Simulation summary

When a Zn atom (bonded to 4 O; 2.95 Å from the defect) at an O vacancy holding one H (charge -1; as H on metal; the missing O was bonded to 1 In, 1 Ga and 2 Zn; nearest metals Zn at 1.6 Å, Zn at 1.8 Å, Ga at 2.2 Å, In at 2.3 Å and Zn at 2.6 Å) in amorphous indium gallium zinc oxide with an atomic ratio of In:Ga:Zn = 1:3:6 is calculated with HSE06 on r²SCAN geometries (remark: such values missed their lab check; a learned potential made the glass; it may ionize in a larger cell; metals trap two of the electrons, and in HSE06 such forms are almost never as stable as charge +1), the nuclear quadrupole coupling constant C_Q of ⁶⁷Zn is 19.2 MHz.

We ran LAK on r²SCAN geometries on a Zn atom (bonded to 3 O; to 4 O without the defect; 1.69 Å from the defect) at an O vacancy (charge 0; the missing O was bonded to 2 In, 1 Ga and 1 Zn; nearest metals Zn at 1.7 Å, Ga at 1.7 Å, In at 2.4 Å, In at 2.4 Å and Ga at 3.3 Å) in amorphous In-Ga-Zn oxide (In:Ga:Zn = 4:1:1) (remark: such values missed their lab check; a learned potential made the glass; the sign means little, as η is near 1) and found that its nuclear quadrupole coupling constant C_Q of ⁶⁷Zn is 21.5 MHz.

We ran r²SCAN on a Zn atom (bonded to 3 O; to 4 O without the defect; 2.55 Å from the defect) at an O vacancy holding one H (charge +1; as H on metal; the missing O was bonded to 1 Ga and 3 Zn; nearest metals Ga at 1.9 Å, Zn at 2.0 Å, Zn at 2.5 Å, Zn at 2.6 Å and Zn at 3.5 Å) in amorphous gallium-zinc oxide (1:2 Ga:Zn) (remark: such values missed their lab check; a learned potential made the glass) and found that its nuclear quadrupole coupling constant C_Q of ⁶⁷Zn is 50.1 MHz and its EFG asymmetry parameter η is 0.74.

We ran LAK on r²SCAN geometries on a Zn atom (bonded to 4 O; 3.00 Å from the defect) at an O vacancy with one H 2.3 Å away (charge -1; as H on metal; the missing O was bonded to 3 In and 1 Ga; the metals nearest to the vacant site are Ga at 1.8 Å, In at 2.1 Å, In at 2.3 Å, In at 2.7 Å and Zn at 3.0 Å) in amorphous indium gallium zinc oxide with an atomic ratio of In:Ga:Zn = 3:1:2 (remark: such values missed their lab check; a learned potential made the glass; the structure isn't a minimum in HSE06; it may ionize in a larger cell; metals trap two of the electrons, and in HSE06 such forms are almost never as stable as charge +1) and found that its nuclear quadrupole coupling constant C_Q of ⁶⁷Zn is 28.0 MHz.

When a Zn atom (bonded to 4 O; 2.90 Å from the defect) at an O vacancy with one H 2.9 Å away (charge -1; as H on metal; the missing O was bonded to 4 Zn; the metals nearest to the vacant site are Zn at 1.1 Å, Zn at 1.6 Å, Zn at 2.2 Å, Zn at 3.2 Å and Zn at 3.3 Å) in amorphous indium gallium zinc oxide with an atomic ratio of In:Ga:Zn = 1:1:4 is calculated with r²SCAN (remark: such values missed their lab check; a learned potential made the glass; metals trap two of the electrons, and in HSE06 such forms are almost never as stable as charge +1; includes a lasting rearrangement of the glass), the nuclear quadrupole coupling constant C_Q of ⁶⁷Zn is 19.7 MHz and the EFG asymmetry parameter η is 0.23.

We ran HSE06 on r²SCAN geometries on a Zn atom (bonded to 5 O; 3.99 Å from the defect) at an O vacancy holding two H (charge +2; as one H on metal and a hydroxyl; the missing O was bonded to 1 In and 2 Ga; nearest metals Ga at 1.9 Å, Ga at 2.2 Å, In at 2.8 Å, In at 3.4 Å and In at 3.5 Å) in amorphous indium gallium zinc oxide with an atomic ratio of In:Ga:Zn = 3:1:1 (remark: such values missed their lab check; a learned potential made the glass) and found that its nuclear quadrupole coupling constant C_Q of ⁶⁷Zn is -19.9 MHz.

We ran r²SCAN on a Zn atom (bonded to 4 O at 1.91 to 2.03 Å) in amorphous In-Ga-Zn oxide (In:Ga:Zn = 2:1:3) (defect-free, quenched sample 4) (remark: such values missed their lab check; a learned potential made the glass) and found that its nuclear quadrupole coupling constant C_Q of ⁶⁷Zn is 19.8 MHz and its EFG asymmetry parameter η is 0.66.

We ran HSE06 on r²SCAN geometries on a Zn atom (bonded to 4 O; 3.25 Å from the defect) at an O vacancy holding one H (charge +1; as H on metal; the missing O was bonded to 1 Ga and 2 Zn; nearest metals Ga at 1.7 Å, Zn at 1.9 Å, Zn at 2.1 Å, Ga at 3.2 Å and Zn at 3.2 Å) in amorphous gallium-zinc oxide (1:5 Ga:Zn) (remark: such values missed their lab check; a learned potential made the glass) and found that its nuclear quadrupole coupling constant C_Q of ⁶⁷Zn is 47.6 MHz.

When a Zn atom (neighbours O at 1.95, 1.95 and 2.01 Å; H at 1.60 Å; nearest metal Zn at 2.67 Å; 1.6 Å from the defect) at an O vacancy holding one H (charge -1; as H on metal; the missing O was bonded to 4 Zn; nearest metals Zn at 1.7 Å, Zn at 1.7 Å, Zn at 1.9 Å, Zn at 2.3 Å and Zn at 3.2 Å) in amorphous indium-zinc oxide (1:2 In:Zn) is calculated with HSE06 on r²SCAN geometries (remark: such values missed their lab check; a learned potential made the glass; it may ionize in a larger cell; metals trap two of the electrons, and in HSE06 such forms are almost never as stable as charge +1; the sign means little, as η is near 1), the nuclear quadrupole coupling constant C_Q of ⁶⁷Zn is 18.7 MHz and the EFG asymmetry parameter η is 0.94.

We ran HSE06 on r²SCAN geometries on a Zn atom (bonded to 4 O; 3.74 Å from the defect) at an O vacancy holding one H (charge -1; as H on metal; the missing O was bonded to 3 Ga; nearest metals Ga at 1.6 Å, Ga at 1.7 Å, Ga at 2.1 Å, Ga at 3.2 Å and Ga at 3.6 Å) in amorphous gallium-zinc oxide (5:1 Ga:Zn) (remark: such values missed their lab check; a learned potential made the glass; metals trap two of the electrons; the sign means little, as η is near 1) and found that its nuclear quadrupole coupling constant C_Q of ⁶⁷Zn is -18.1 MHz.

We ran HSE06 on r²SCAN geometries on a Zn atom (bonded to 4 O at 1.91 to 2.04 Å) (the higher in coupling of 2 such) in amorphous In-Zn oxide (In:Zn = 1:5) (defect-free, quenched sample 4) (remark: such values missed their lab check; a learned potential made the glass) and found that its nuclear quadrupole coupling constant C_Q of ⁶⁷Zn is 23.7 MHz.

When a Zn atom (neighbours O at 1.96, 2.00 and 2.03 Å; H at 1.57 Å; nearest metal Zn at 2.72 Å; 1.57 Å from the defect) at an O vacancy with one H 2.3 Å away (charge +1; as H on metal; the missing O was bonded to 1 In, 1 Ga and 2 Zn; the metals nearest to the vacant site are Ga at 2.0 Å, Zn at 2.2 Å, Zn at 2.4 Å, In at 3.0 Å and Ga at 3.1 Å) in amorphous InGaZnO₄ is calculated with HSE06 on r²SCAN geometries (remark: such values missed their lab check; a learned potential made the glass), the nuclear quadrupole coupling constant C_Q of ⁶⁷Zn is -19.2 MHz and the EFG asymmetry parameter η is 0.72.